* 4H-SiC [P63mc], Ti on C's site, 4H polytype, hexagonal (h) C site, charge +2, Ti relaxed off the site, like an interstitial beside a vacancy: DFT (PBEsol) (remark: from a small supercell, whose images affect the defect strongly) d(Ti–C) for the 2 closest C neighboring Ti or its starting site 2.13 angstrom, longitudinal force constant between Ti and each of the 2 nearest C atoms neighboring it or its starting site 7.7 eV/Å², minimum titanium–silicon separation within the combined coordination environment of Ti and its starting site 2.23 angstrom, radial force constant for the shortest Ti–Si contact (counting Si atoms neighbouring Ti or its unrelaxed site) 15.1 eV/Å², d(Ti–Si) for the 2nd–3rd closest Si neighboring Ti or its starting site 2.34 angstrom, Ti–Si stretching force constant for the 2nd to 3rd nearest Si atoms among the neighbors of Ti and of its initial site 11.1 eV/Å²